DFT results

In3Al2Sb2As3 [R3m] by GGA-PBEsol → energy of formation -0.2 eV per atom
MgCuZn2Se4 [I-42m] by r²SCAN → energy of formation -0.8 eV per atom
Rh2Co4AlGa5 [I4/mmm] by GGA-PBEsol → energy of formation -0.5 eV per atom
Y4NO3 [Pm-3m] by TPSS → energy of formation -2.7 eV per atom
HfPtCu2 [P4/mmm] by r²SCAN → energy of formation -0.3 eV per atom
SrNiGeZn2 [Cmcm] by r²SCAN → energy of formation -0.3 eV per atom
Mg3Zn5S8 [P3m1] by GGA-PBEsol → energy of formation -1.0 eV per atom
SnSSe [Pmn21] by rev-vdW-DF2 (remark: doubtful: it includes the strain energy of another functional's geometry) → energy of formation -0.4 eV per atom
K2SeCl4 [I4/mmm] by HSE → energy of formation -1.3 eV per atom
SrYAuS3 [Cmcm] by r²SCAN → energy of formation -1.8 eV per atom
AgCuAl2Se4 [I-42m] by vdW-DF-cx → energy of formation -0.5 eV per atom
Ru2Pt3Ag [P4/mmm] by vdW-DF2 (remark: doubtful: it includes the strain energy of another functional's geometry) → energy of formation 0.2 eV per atom